[DFT (PBE)] ordered Hf0.5Ti0.5N (space group Pmmn), at 4.5 GPa: cell parameter a = 3.045 Å, cell parameter along the b axis = 5.274 Å, lattice constant c = 5.237 Å, ρ = 10.04 g/cm^3, mean nearest-neighbour distance = 2.172 Å, shortest Hf–X distance (X in the first shell) = 2.216 Å
[DFT (PBE)] Zn2SnGeN4 (space group Pc), -0.75% uniaxial strain along [001]: cell parameter a = 5.406 Å, cell parameter along the b axis = 6.689 Å, lattice constant c = 5.656 Å, ρ = 6.141 g/cm^3, mean nearest-neighbour distance = 1.967 Å, shortest N–X distance (X in the first shell) = 1.880 Å
[PBE+D3(BJ)] VSnSe4 (space group P2/m), +3.6% uniaxial strain along [001]: cell parameter a = 5.614 Å, cell parameter along the b axis = 3.512 Å, lattice constant c = 6.886 Å, ρ = 5.947 g/cm^3, mean nearest-neighbour distance = 2.542 Å, shortest V–X distance (X in the first shell) = 2.487 Å
[DFT (PBE)] EuMnO2 (space group R-3m) (remark: not the ground state): cell parameter a = 3.422 Å, lattice constant c = 16.06 Å, ρ = 7.309 g/cm^3, mean nearest-neighbour distance = 2.351 Å
[DFT (PBE)] CoCu3Al6 (space group P3m1): cell parameter a = 4.121 Å, lattice constant c = 9.920 Å
[DFT (PBE)] PbSi2Ge3 (space group P3m1), +2.25% biaxial strain in the (0001) plane: cell parameter a = 4.219 Å, lattice constant c = 10.21 Å, ρ = 5.077 g/cm^3, mean nearest-neighbour distance = 2.492 Å, shortest Si–X distance (X in the first shell) = 2.419 Å, longest Si bond length in the first coordination shell = 2.544 Å
[DFT (PBE)] ordered In0.5Ga0.5Sb (space group P3m1), +1.5% uniaxial strain along [1-100]: cell parameter a = 4.579 Å, lattice constant c = 7.459 Å, ρ = 5.301 g/cm^3, mean nearest-neighbour distance = 2.748 Å, shortest In–X distance (X in the first shell) = 2.827 Å, longest In bond length in the first coordination shell = 2.874 Å
[PBE+U] Eu2Mo3Re (space group P63/mmc): cell parameter a = 5.631 Å, lattice constant c = 8.858 Å
[DFT (PBE)] Zn3Ga (space group Immm), +1% biaxial strain in the (001) plane: cell parameter a = 2.636 Å, cell parameter along the b axis = 5.034 Å, lattice constant c = 10.06 Å, ρ = 6.613 g/cm^3, mean nearest-neighbour distance = 2.636 Å, shortest Ga–X distance (X in the first shell) = 2.636 Å
[DFT (PBE)] TmMnCu12 (space group Fm-3c): cell parameter a = 11.56 Å
[r2SCAN meta-GGA] Ti4Pt3NiGe4 (space group R3m), +3% biaxial strain in the (0001) plane: cell parameter a = 4.278 Å, lattice constant c = 39.89 Å, ρ = 8.869 g/cm^3, mean nearest-neighbour distance = 2.521 Å, shortest Ni–X distance (X in the first shell) = 2.401 Å, longest Ni bond length in the first coordination shell = 2.572 Å
[DFT (PBE)] Hf3Ta2NbC6 (space group C2/m), -1% biaxial strain in the (001) plane: cell parameter a = 16.56 Å, cell parameter along the b axis = 3.184 Å, lattice constant c = 5.619 Å, ρ = 12.61 g/cm^3, mean nearest-neighbour distance = 2.249 Å, shortest Hf–X distance (X in the first shell) = 2.286 Å